First-principles data

## TaW (R-3m)
EAM (force field) results
ΔE vs. Cmmm order: 6.940 meV/atom

## In₂TeSe (R3m, No. 160)
r²SCAN+D3(BJ) results
theoretical minimum direct band gap: 0.533 eV

## thortveitite-type magnesium diarsenate
GGA-PBEsol results
theoretical minimum direct band gap: 3.188 eV

## Ga4Al3As7 (R3m), R3m order with 14% unlike pairs
GGA-PBEsol results
length of lattice vector a: 4.011 Å
unit cell dimension c: 68.71 Å
density: 4.603 g/cc
average nearest-neighbor distance: 2.454 Å

## Ge2SSe, sheet, +1% biaxial strain in its plane
GGA-PBE results
remark: without LO-TO splitting
highest Γ-point phonon frequency: 314 1/cm

## ScTlTe₂ (I4/mcm, No. 140)
PBE0 results
theoretical bandgap: 2.3 eV

## LaSnRuTiO₆ (F4̄3m, No. 216)
SevenNet-0 (machine-learned potential) results
heat of formation: -2.1 eV/atom

## arsenopyrite iron arsenide sulfide
RPBE results
remark: doubtful
directionally averaged hole effective mass (harmonic mean): 1.782 m0

## Cu₄Ag₂GaSn (Amm2, No. 38), (010) plane strained biaxially by +1%
r²SCAN results
DOS near EF (about ±0.2 eV): 0.257 states/eV per atom
total energy per atom referenced to zero strain: 0.818 meV/atom
average of the two in-plane principal stresses (tension taken as positive): 0.769 GPa

## MgCd3S4 (R3m)
GGA-PBEsol results
mean atomic volume: 24 Å³/atom

## SiC (Imm2)
GGA-PBE results
θD from elastic constants: 984.9 K
measured: SiC (3C, F-43m): Debye temperature = 1200 K (300 K)

## Ge₃SnO₈ (P2/m, No. 10)
GGA-PBEsol results
electron effective mass: 0.20 m0